Computed values

Formula; System; Theory; Remark; Result
V_O+H+F near the interface of amorphous SiO2 on amorphous InGaZnO4; within non-crystalline InGaZnO4, 2.2 Å from interface no. 1; HSE06 hybrid DFT; "one site in one model; not checked against measurements"; energy released on binding a free H atom and a free F atom, EF = E_CBM of a-InGaZnO4 7.96 eV
N vacancy with added H and F near the interface of Si3N4 on the polar faces of GaN; 1.4 Å from the Si3N4/Ga-face GaN(0001) interface (interface 1), on the GaN side; HSE06 hybrid DFT; "one site in one model; a lower state of another sort isn't counted; not checked against measurements"; binding energy (positive if bound) relative to a free H atom and a free F atom (Fermi level at the CBM of GaN) 6.10 eV
N vacancy with added H and F near the interface of Al2O3 on GaN(0001); 1.5 Å from the Al2O3/Ga-face GaN(0001) interface (interface 1), on the GaN side; HISS; "one site in one model; not checked against measurements"; "binding energy (positive if bound) relative to free H and F atoms, charge 0 before and after 6.41 eV; binding energy (positive if bound) relative to free H and F atoms, charge -1 before and after 6.96 eV; binding energy (positive if bound) relative to free H and F atoms, charge -2 before and after 7.42 eV; binding energy (positive if bound) relative to a free H atom and a free F atom (Fermi level at the CBM of GaN) 6.96 eV"
V_O+H+F near the interface of amorphous Al2O3 on amorphous InGaZnO4; within non-crystalline Al2O3, 5.1 Å from interface no. 1; HISS; "one site in one model; a nearby site is lower; a lower state of another sort isn't counted; a lower structure may be missing; not checked against measurements"; "binding energy (positive if bound) relative to free H and F atoms, charge +2 before and after 9.13 eV; energy released on binding free H and F atoms, Fermi level at the valence band maximum of amorphous InGaZnO4 9.13 eV; binding energy of one H and one F atom with respect to free atoms, positive for bound, Fermi level at the middle of the amorphous InGaZnO4 band gap 9.13 eV; energy released on binding a free H atom and a free F atom, EF = E_CBM of a-InGaZnO4 9.13 eV"